Simulation summary

| Crystal | Symmetry | Case | Functional | Remark | Result |
|---|---|---|---|---|---|
| Ta2Bi4O11 | P-1 | neutral Ta vacancy defect (VTa), Wyckoff position 2i (0.41, 0.2, 0.69), Ta-rich limit | r2SCAN meta-GGA | ends as Bi on Ta's site beside a vacancy of Bi | formation energy 13.6 eV |
| Cs2TeBr6 (111)/Bi2O2Se (101) junction | - | - | r2SCAN+rVV10 with HSE06 band edges | - | conduction offset (film less substrate) 0.20 eV |
| ordered CaTe0.8Se0.2 | Immm | - | HSE06 + SOC | - | undoped Seebeck coefficient (900 K) -302 μV/K |
| MnMgNa2O4 | P2/m | - | r2SCAN + SOC | - | orbital moments (spins along [0.51 0 1], Mn) -0.014 μB; orbital moments (spins along b, Mn) -0.011 μB |